Calculations on TiSnTe₄ in P3m1 with vdW-DF3-opt1 yield a N(E) within ~0.2 eV of EF of 0.613 states/eV per atom.
Calculations on CuAl₃P₂Se₂ in P4̄m2 with TASK yield a calculated band-gap energy of 1.54 eV.
With optB86b-vdW, we obtain for CdAlSbTe in R3m a calculated minimum direct band gap of 0.848 eV.
With MACE-MPA-0 (machine-learned potential), we obtain for Ni₂CuAl₃ in P3̄m1 a c44 of 51.14 GPa, a ν_VRH of 0.339, an isotropic aggregate VP of 6.304 km s⁻¹, a transverse wave speed cT in a polycrystalline solid of 3.114 km s⁻¹ and a Debye temperature from elastic wave velocities of 451.0 K.